First-principles data

Compound & Symmetry & Method & Remark & Mixing energy relative to Zr$_2$Ir$_6$B and Hf$_2$Ir$_6$B in the Fm-3m structure [meV atom⁻¹] \\
\hline
BHfIr$_6$Zr & F-43m & sX-LDA & doubtful: it includes the strain energy of another functional's geometry & 1.130 \\